First-principles data

At the r2SCAN+rVV10 with HSE06 band edges level, the monoclinic ZrO2(110)/hexagonal WS2(0001) heterointerface shows a hole barrier from ZrO2 into WS2 of -1.38 eV and an electron barrier from WS2 into ZrO2 of 2.31 eV.
According to DFT-r2SCAN, the Ge(110)–Pt interface has an interfacial energy of -2.14 J/m2.
At the r2SCAN with HSE06 band edges level, the In2AsP(110)–ZrC interface (remark: this method failed a lab check: a barrier's change between two contacts on one III–V crystal; this method failed a lab check: a barrier's change between two nitrides or other such compounds on Si or Ge) shows an Ec − EF at the interface of -0.276 eV and an EF − Ev at the interface of 1.03 eV.
At the DFT-r2SCAN level, the (310) surface of Sc3MgN (space group Pm-3m) shows a γ_surf of 1.55 J/m2.
At the DFT-r2SCAN level, Ga3Mo4Lu2C3 i-MAX phase shows a theoretical density of 9.39 g/cm3, a decomposition energy ΔEd (compound minus competing phases) of -61 meV per atom, an E_coh of 5.66 eV per atom and a density of states at the Fermi energy of 0.40 per eV per atom.
At the r2SCAN+rVV10 level, BiNi2Sc5 (space group P4/mmm) shows a ΔHf of -0.44 eV per atom.
At the DFT-r2SCAN level, AlInO2 (space group R-3m) shows a bulk modulus B of 168 GPa.
According to r2SCAN+rVV10, trigonal SrSb2O6(11-20) on hexagonal MoS2(0001) has an interface separation energy of 0.337 J/m2, a shortest distance across the interface of 2.86 Å and an interfacial dipole shift of 0.283 eV.
At the r2SCAN+rVV10 with HSE06 band edges level, Pnma TiSi(110) on F-43m BeSe(110) (remark: this method failed a lab check: a barrier's change between two metals on one substrate) shows an Ec − EF at the interface of 1.18 eV and an EF − Ev at the interface of 2.16 eV.
According to r2SCAN+rVV10 with HSE06 band edges, the Ti2CCl2/monolayer PdSe2 contact (remark: this method failed a lab check: a barrier's change between two contacts, against spectra) has an Ec − EF at the interface of 0.988 eV and an EF − Ev at the interface of 1.26 eV.
At the r2SCAN+rVV10 level, cubic CdTe(100) on orthorhombic Ca2Ge(100) shows an interface separation energy of 1.51 J/m2, a shortest distance across the interface of 2.68 Å and an interfacial dipole shift of 2.88 eV.
At the r2SCAN+rVV10 level, hexagonal Ti(0001) on rhombohedral MnTiO3(0001) shows a shortest distance across the interface of 2.00 Å.
According to r2SCAN+rVV10, hexagonal NdGa2(10-12) on cubic SrZrO3(100) has a shortest distance across the interface of 2.50 Å and an interfacial dipole shift of 0.684 eV.
According to DFT-PBEsol, Nd2PtSi3 (space group Fmmm) has a ΔHf of -1.04 eV per atom.
At the r2SCAN+rVV10 level, spinel magnesium orthogermanate (partner: Ag(111)) shows a r2SCAN+rVV10 work of adhesion Wad with Ag(111) of 0.73 J/m2.
At the r2SCAN+rVV10 level, P63/mmc Co(10-10) on P4/nmm PbBrF(001), fit 2 shows a shortest distance across the interface of 2.44 Å and an interfacial dipole shift of -0.750 eV.
At the r2SCAN+rVV10 level, P-3m1 Ta2C(10-10) on P63mc AlN(10-10) (remark: this method failed a lab check: work of separation) shows an interface separation energy of 4.50 J/m2.
According to r2SCAN+rVV10, cubic KF(100) on cubic Ge(100) has an interface separation energy of 0.285 J/m2, a shortest distance across the interface of 1.92 Å and an interfacial dipole shift of -2.28 eV.
According to r2SCAN+rVV10, rhombohedral RbPrSe2(10-14) on tetragonal CuGaS2(101) has an interface separation energy of 0.648 J/m2, a shortest distance across the interface of 2.33 Å and an interfacial dipole shift of -1.27 eV.
According to r2SCAN+rVV10 with HSE06 band edges, the orthorhombic Ag2O3(010)/monoclinic GdTaO4(001) heterointerface (remark: 4f levels left out) has a hole barrier from Ag2O3 into GdTaO4 of 0.419 eV and an electron barrier from GdTaO4 into Ag2O3 of -3.48 eV.
According to r2SCAN+rVV10 with HSE06 band edges, the cubic AlP(110)/monoclinic Al2O3(100) heterointerface has a hole barrier from AlP into Al2O3 of 2.60 eV and an electron barrier from Al2O3 into AlP of -1.77 eV.
At the r2SCAN+rVV10 with HSE06 band edges level, the hexagonal PbI2(0001) [4H polytype]/trigonal La2O3(0001) heterointerface shows a hole barrier from PbI2 into La2O3 of -0.190 eV and an electron barrier from La2O3 into PbI2 of -3.27 eV.
According to DFT-r2SCAN, Ti15C8 (space group Cm) has a theoretical density of 4.55 g/cm3, a decomposition energy ΔEd (compound minus competing phases) of 35 meV per atom, an E_coh of 6.45 eV per atom and a density of states at the Fermi energy of 0.53 per eV per atom.
At the r2SCAN+rVV10 level, cubic TbHg(100) on cubic MgO(100) (remark: this method failed a lab check: work of separation) shows an interface separation energy of 0.781 J/m2.